First-principles data

Crystal & Case & Functional & Remark & Result \\
\hline
(0001)-oriented wurtzite Ga$_{0.67}$Sc$_{0.33}$N between shorted (111)-oriented copper electrodes & 8 cation planes thick, ordered alloy with zigzag chains of the rarer cation, fcc Cu strained to fit the film, abrupt single-domain model, planes counted from the interface that the polarization points away from & r²SCAN+rVV10 & not checked against measurements & out-of-plane polar cation-anion offset in cation plane 7 0.57 Å; out-of-plane polar cation-anion offset in cation plane 8 0.64 Å \\
tetragonal P4mm PbTiO$_3$(001) slab between two Ru-terminated RuAl(001) contacts held at the same potential & 16 cation planes thick, ending in TiO2 below and PbO above, CsCl-type RuAl strained to fit the film, abrupt single-domain model, polarized toward the top interface, planes counted from the interface that the polarization points away from & r²SCAN+rVV10 & not checked against measurements; the electrode is strained by up to 8.0% & out-of-plane polar cation-anion offset in cation plane 7 0.33 Å; out-of-plane polar cation-anion offset in cation plane 8 0.45 Å; out-of-plane polar cation-anion offset in cation plane 9 0.33 Å; out-of-plane polar cation-anion offset in cation plane 10 0.46 Å; out-of-plane polar cation-anion offset in cation plane 11 0.33 Å; out-of-plane polar cation-anion offset in cation plane 12 0.46 Å \\
shorted parallel-plate capacitor made of (0001)-oriented WZ Al$_{0.67}$Sc$_{0.33}$N and (111)-oriented, titanium-terminated TiN electrodes & 8 cation planes thick, ordered alloy with zigzag chains of the rarer cation, rock-salt TiN strained to fit the film, abrupt single-domain model, polarized from bottom to top, with one added H atom in the top electrode, one per 55 Å², neutral cell, planes counted from the interface that the polarization points away from & r²SCAN+rVV10 & not checked against measurements; the electrode is strained by up to 5.6% & out-of-plane polar cation-anion offset in cation plane 7 0.53 Å; out-of-plane polar cation-anion offset in cation plane 8 0.56 Å \\